Computed values

DFT-PBEsol predicts that Zn3Sb2 (P-3m1) has a lattice constant a of 4.162 Å, a lattice constant c of 7.160 Å, a density of 6.796 g/cm³ and a mean distance to the nearest neighbour of 2.742 Å. In experiments on Zn3Sb2 (orthorhombic), the density is 6.33 g/cm³.